Simulation summary

When the first transition state in the aqueous cleavage of the Si-Sb bond of SiH2(OH)-SbH2 (a cluster model of antimony-doped silicon) by water (3 further explicit waters, in pure water, direct path with no adduct; at this point: Si-O forms, Si-Sb breaks and H transfer) is calculated with B3LYP-D4/C-PCM, the Si–Sb_LG distance (LG: leaving group) is 3.358 angstrom, the modulus of the imaginary frequency ωi is 586 cm^-1, the length of the forming Si–O bond is 1.725 angstrom and the angle between the forming bond and the leaving-group bond is 179 deg. We ran HSE06 ΔSCF on r²SCAN+rVV10 geometries on a surface Al atom (bonded to 4 O; 3.0 Å below the surface's top heavy atom; one of 4 alike) of OH-terminated amorphous Al2O3 (7.2 OH nm⁻²) (remark: one small patch, and a learned potential made the glass; the surface is metastable, as it has a lower form) and found that its XPS chemical shift of Al 2p3/2 from the substrate component is 0.12 eV. When amorphous InGaZnO4 with 7.7 oxygen atoms per nm² of its clean surface exchanged for chlorine at 2 Cl per O (simulation cell with a 1.16 nm² cross-section parallel to the surface) is calculated with HSE06//r²SCAN+rVV10 (remark: a rebuilt layer, which a real surface needn't reach; one patch of a glass that a learned potential made), the Ev of the slab's upper half relative to E_vac is -9.21 eV and the LUMO level of the upper half of the slab relative to vacuum is -4.91 eV. We ran transition-state theory on r²SCAN+rVV10 on the reaction Ge-H* + SiCl4 → Ge-SiCl3* + HCl (ligand exchange on a hydrogen-ended surface) on Ge(100)-(2×1), with one H on each dimer atom (1.28 nm² cell) (remark: not checked against measurements) and found that its log rate (base 10, s⁻¹ per free site) with the gas at 1 Torr as the initial state, at 100 °C is -17.8, its log rate (base 10, s⁻¹ per free site) with the gas at 1 Torr as the initial state, at 200 °C is -13.5, its log rate (base 10, s⁻¹ per free site) with the gas at 1 Torr as the initial state, at 300 °C is -10.7, its log rate (base 10, s⁻¹ per free site) with the gas at 1 Torr as the initial state, at 400 °C is -8.7, its log10 k (s⁻¹) for barrier crossing from the adsorbed state, 100 °C is -10.6 and its log10 k (s⁻¹) for barrier crossing from the adsorbed state, 200 °C is -5.6. We ran HSE06 on an added Al atom (bonded to 4 O at 1.74 to 1.82 Å; 6.4 Å into the amorphous InGaZnO4 from the interface) at Al on Ga's site with added H (charge +1; 6.1 Å into the amorphous InGaZnO4 from the interface) in a stack of amorphous HfO2 on an amorphous InGaZnO4 substrate (remark: one small model of the interface) and found that its IAO-derived net atomic charge q(Al) in the ground state is 1.26 e. We ran PBEsol on rescaled r²SCAN geometries on a freestanding 4.04 nm thick membrane with (100) surface orientation, made of iridium [#225] (at 300 K, for charge transport in the [011] direction in a slab of 21 atomic planes) (remark: not checked against measurements; a lower magnetic state may have been missed) and found that its Sharvin conductance per unit width with EF shifted by -0.2 eV is 86.2 G₀/nm, its Sharvin conductance per unit width with EF shifted by -0.1 eV is 87.3 G₀/nm, its Sharvin conductance per unit width with EF shifted by +0.1 eV is 90.8 G₀/nm and its Sharvin conductance per unit width with EF shifted by +0.2 eV is 91.5 G₀/nm. When the gas-phase electron-impact dissociative ionization e + PtO(OH)2 → PtO(OH)⁺ + OH + 2e is calculated with B2GP-PLYP-D3(BJ)//ωB97X-D3(BJ) (remark: not checked against measurements), the 0 K thermochemical limit for the reaction is 11.70 eV. When rutile-phase TiO2 doped substitutionally with 1 La in place of Ti and interstitially with 1 H per 16 formula units (lowest-energy config. found, stress σ = 0, s.g. P1) is calculated with DD-PBE0 on r²SCAN+rVV10 geometries (remark: not checked against measurements; the rutile cell is partly reconstructed; the rutile cell can't hold a distortion that may lower it), the calculated band gap Eg is 3.20 eV. We ran PBEsol on aluminum atoms randomly occupying scandium lattice sites in ScAl [#221] (concentration 12% on the scandium sublattice, 6.1 per 100 sites overall) (remark: many defects may have changed form on relaxing; a cell changed shape, which a film might not allow) and found that its typical Sc–Sc NN distance is 3.15 angstrom, its typical distance d(Sc–Al) to the closest Al atom is 2.85 angstrom and its typical Al–Al NN distance is 2.82 angstrom. We ran rev-vdW-DF2 on Si3H8* dissociation to SiH3SiHSiH3* + H* over the hexagonal MoSi2(10-11) surface with Si termination (remark: the saddle is mainly another motion than the bond's breaking) and found that its Si-H separation at the saddle point for the dissociating bond is 1.53 angstrom, its rigid-slab imaginary frequency at the first-order saddle point, given as a positive number is 27 cm^-1, its net Bader charge of the adsorbate at the transition state is -0.02 e and its ZPVE correction to the forward barrier height is -0.02 eV. When the reaction 1/2 [NiCl2]2(g) + 6 SiH2I2(g) → NiSi2(s) + 3 SiI4(g) + SiCl2(g) + 6 H2(g) is calculated with ωB97M(2) with measured sublimation enthalpies and rev-vdW-DF2's formation energy of the solid (remark: the same calculation in ωB97M-V missed its lab check), the enthalpy change of the reaction at 298 K is -1.76 eV. When HF on the bare (10-10) surface of wurtzite ZnO (coverage 0.75 per nm², reacted: split into F (on Zn) and H (on O), 1 F-H bond opened) is calculated with RPBE-D3//r²SCAN+rVV10 (remark: not checked against measurements), the reactive adsorption energy from the gas (negative if exothermic) is -1.37 eV. We ran HSE06 + Boltzmann transport with a constant relaxation time on LuPtSn [#189] (at the r2SCAN equilibrium geometry) (remark: the same calculation in r2SCAN missed its lab check on Hall coefficients for a constant mean free path; so anisotropic that a polycrystal's value can lie far from the mean) and found that its initial slope dρ_H/dB of the ordinary Hall resistivity for B ∥ a at 295 K (negative if electron-like) is 4.08 ×10⁻¹⁰ m³/C, its 295 K low-field ordinary Hall coefficient (B along c, electrons negative, holes positive) is 38.0 ×10⁻¹⁰ m³/C and its ordinary ⟨RH⟩ (295 K, B → 0, orientation average) is 15.4 ×10⁻¹⁰ m³/C. When gaseous NbF2⁻ (anion of: niobium difluoride) is calculated with ωB97M-V//ωB97X-D3(BJ), the ground-state multiplicity is 3. When an O atom (bonded to 2 Si at 1.63 to 1.65 Å with an angle of 146°; 0.3 Å into the amorphous SiO2 from the interface) in a stack of amorphous SiO2 on rutile SnO2(101) is calculated with HSE06 (remark: one small model of the interface), the IAO-derived net atomic charge q(O) in the ground state is -0.93 e. When potassium interstitial in amorphous Na2Si2O5 (charge state q = +1, electron chemical potential at midgap, average over the cells' most stable sites) is calculated with HSE06 on r²SCAN geometries (remark: not checked against measurements; a learned potential made the glass), the solution energy with a gas-phase K atom as reference is -2.60 eV. We ran r²SCAN+rVV10 on the reaction Si2H6(g) → Si2H5* + H* (dissociative adsorption) at two neighbouring rebonded atoms at a step's foot (bare Si and bare Si) on bare Si(001)-(2×1) surface with rebonded SB steps (cell cross-section 4.73 nm² parallel to the surface) (remark: this method missed its lab check on barriers; the steps were kept buckled, though a level form with spins is lower in some methods) and found that its TS energy vs. separated reactants is -0.53 eV. We ran r2SCAN on the (30-34) twin in WC-type TaN (remark: a lower structure may exist) and found that its largest interstitial void radius, measured to the nearest nucleus is 2.09 angstrom. When the F_O–C_Si center in quartz (silicon(IV) oxide) [#154] (charge 0, C1 symmetry, local vibrational mode: the 3rd highest of 4, in a phonon gap) is calculated with r2SCAN (remark: may lie within the host's longitudinal optical band), the modal KE fraction (O neighbour, 1.38 Å from defect C) is 0.38, the fractional contribution of a nearby silicon atom to the kinetic energy of the mode (greater of 2 such contributions) is 0.25, the KE(defect C)/KE(mode) is 0.11, the normalised kinetic energy distribution (KED) weight of the Si atom contributing less to the mode out of 2 nearby is 0.07, the modal KE fraction (O neighbour, 1.35 Å from defect C) is 0.06 and the modal KE fraction (O neighbour, 1.37 Å from defect C) is 0.06. When the Rh(111)/NiSi(010) interface (fcc/MnP structure) (lower crystal first, 23:5 ratio of surface cells, max. strain 0.4%, 3° between close-packed directions of adjacent crystals) is calculated with r2SCAN (remark: this method missed its lab check; an idealized interface; it has moments that may be an artifact; a lower structure may exist), the work of adhesion between lower Rh and upper NiSi is 4.11 J m-2. When the complex formation equilibrium C2H3N3 + [Mn(H2O)6]²⁺ ⇌ [Mn(C2H3N3)(H2O)5]²⁺ + H2O in aqueous medium (ligand, in any protonation state: 1,2,4-triazole) is calculated with r²SCAN-D4/SMD//B3LYP-D4 with 12 explicit outer waters (remark: the same calculation in ωB97M-V/SMD missed its lab check; the method's mean absolute error on like measurements is 1.9 log units), the lg K for complex formation at 25 °C is 2.6. We ran HSE06 ΔSCF on r²SCAN+rVV10 geometries on a surface O atom (bonded to 3 Zr, and to Hf of the adsorbate; 0.6 Å below the adsorbate-free surface's top heavy atom) beside reacted Hf(NEtMe)4 (turned into C12H33HfN4 (with H from the slab, on O and Zr)) on hydroxylated monoclinic ZrO2(-111), with 4.5 bridging OH per nm² (coverage 0.75 per nm²) (remark: its lab check passed, but had no case like this; other products may be lower) and found that its binding energy Eb of the oxygen 1s level with respect to the vacuum level of the surface without adsorbates (calibrated to one measured line) is 534.46 eV and its XPS chemical shift of O 1s from the substrate component is -0.17 eV. We ran rev-vdW-DF2 on rhombohedral aluminium trifluoride and found that its relative energy of a competing Pm-3m phase (this structure = 0) is 0.012 eV per atom. We ran LDA on Pca2_1 Hf0.5Zr0.5O2:(Gd,Ge) with 12.5% Gd and 6.25% Ge on the cation sublattice and 3.12% charge-compensating V_O on the O sublattice (stress-free, Hf13Zr13Gd4Ge2O62 SQS supercell, one configuration) (remark: not checked against measurements) and found that its a is 5.185 angstrom, its cell parameter b is 5.058 angstrom and its lattice constant c is 5.070 angstrom. When the gas-phase reaction WO2I → WOI + O is calculated with r²SCAN+rVV10//PBE0-D3(BJ) (remark: not checked against measurements), the heat of reaction, ΔH, at 298 K is 702.7 kJ/mol. When the band of the free N-H stretch of hydrogen-bonded NH2 bonded to Hf and Si (one mode per cell) at the reacting site after the step N-HfCl3* + NH3 → N-HfCl2(NH2)* + HCl (earlier: HfCl4 binds at N-H and loses Cl as HCl) on β-Si3N4(0001) with 6.0 NH2 and 6.0 NH per nm² (1.5 nm² cell) is calculated with rev-vdW-DF2 (remark: not checked against measurements; the product may have lower forms), the out-of-plane IR intensity per cell is 10 km/mol. We ran HSE06 on an O vacancy (charge +1; the missing O was bonded to 1 Ga and 3 Zn; nearest metals Ga at 1.7 Å, Zn at 1.9 Å, Zn at 2.5 Å, Zn at 2.7 Å and Ga at 3.2 Å) in amorphous oxide of Ga and Zn in the atomic ratio 1:5 (remark: not checked against measurements; a learned potential made the glass) and found that its excess energy over the mean of the next higher and next lower charge states (positive means never the ground state) is 0.39 eV. When a Ga atom (neighbours O at 1.84, 1.85, 1.89, 1.95 and 2.28 Å; nearest metal Ga at 2.90 Å; 2.37 Å from the defect) at interstitial H (charge +1; as a hydroxyl; nearest metals Ga at 2.4 Å, Zn at 2.5 Å, Zn at 2.5 Å, Ga at 2.7 Å and Ga at 2.8 Å) in amorphous oxide of Ga and Zn in the atomic ratio 2:1 is calculated with r2SCAN (remark: not checked against measurements; a learned potential made the glass; without the cell's charged background, about 0.2 eV higher per unit of positive charge; with the core hole its sign may differ), the Ga 1s BE shift (initial state only) vs. mean Ga BE of the defect-free film is 0.69 eV and the initial-state gallium 1s core-electron binding energy minus that of the same atom without the defect is 0.65 eV. When an O atom (bonded to 1 In and 3 Zn at 1.95 to 2.19 Å) in amorphous In-Ga-Zn-O (In:Ga:Zn = 5:1:6) (quenched sample no. 4, free of defects) is calculated with LAK on r²SCAN geometries (remark: such values missed their lab check; a learned potential made the glass), the ¹⁷O NMR quadrupolar coupling parameter C_Q is -1.75 MHz. We ran r²SCAN+rVV10//rev-vdW-DF2 on the reaction RuCl* + H* → Ru* + HCl* on Ru(0001) (remark: this method puts whole depositions too far uphill) and found that its energy change of the surface reaction, each species adsorbed on its own is 2.01 eV. We ran rev-vdW-DF2 on C2H5* → CH3* + CH2* on the Si-terminated ZrSi2(021) surface (c < a < b) (remark: not checked against measurements) and found that its energy change of the surface reaction, each species adsorbed on its own is -0.13 eV. We ran r²SCAN+rVV10 on the reaction CH3* + H* → CH4(g) (recombinative desorption) at two top atoms that surface each other across a trough (Ge-CH3 and Ge-H) on otherwise H-saturated Si(110) (cell cross-section 1.25 nm² parallel to the surface) (remark: a state with two lone dangling bonds may have a lower, spin-polarized form) and found that its ZPE(separated products) − ZPE(initial state) is 0.01 eV.